When an ordered monolayer of the alcohol C10H5F17O (R-OH → RO* + ½ H2, R = 1H,1H,2H,2H-perfluorodecyl) on bare Mo(110) substrate (2.38 molecules/nm², 1 per cell) is calculated with rev-vdW-DF2, the number of gauche defects in the chains is 0 per cell, the mean number of surface anchoring bonds is 3 per molecule and the average distance from the adsorbate's O to the surface Mo atoms it is bonded to is 2.20 Å.

When the band of the Se-H stretch of weakly hydrogen-bonded SeH bonded to Si (one mode per cell) at the reacting site after the step H2Se(g) → SeH* + H* (at the two atoms of one dimer (bare Si and bare Si)) on otherwise chlorine-saturated 2×1 silicon (001) surface (in-plane cell area of 2.4 nm²) is calculated with rev-vdW-DF2 (remark: the product may have lower forms), the ω_harm is 2268 1/cm.